[HSE06 on r2SCAN geometries] amorphous InGaZnO4, O atom (bonded to 2 In, 1 Ga and 1 Zn; 2.92 Å from the defect) at interstitial H (charge -1; as a hydroxyl; nearest metals Zn at 2.4 Å, Zn at 2.5 Å, In at 2.6 Å, Zn at 3.0 Å and Ga at 3.4 Å) (remark: such values missed their lab check; a learned potential made the glass; metals trap two of the electrons, and in HSE06 such forms are almost never as stable as charge +1; the sign means little, as η is near 1): ¹⁷O quadrupole coupling C_Q (eQV_zz/h) = 2.93 MHz